{"compound": "diamond cubic silicon", "space_group": "Fd-3m", "system": "Au_Si defect, charge 0, spin 1/2, about C1 symmetry, nucleus: Si with 4 Si at 2.35 to 2.36 Å, 3.81 Å from the atom with the most spin", "method": "HSE06", "remark": "not the lowest state that a search found; the ground state is unsure", "spin-up minus spin-down electron count in the atom's Voronoi cell [electrons]": 0.033, "s-orbital spin population in the atom's PAW sphere [electrons]": 0.002, "atomic p spin population ρ_p (PAW sphere) [electrons]": 0.013, "d-orbital spin population in the atom's PAW sphere [electrons]": 0.001}